Simulation summary

According to r2SCAN, Sc$_3$NbRh$_4$ (P4/mmm) has a Sc-3d N(E$_F$) per eV per Sc atom of 0.26, a Nb-4d N(E$_F$) per eV per Nb atom of 1.66 and a Rh-4d N(E$_F$) per eV per Rh atom of 0.44.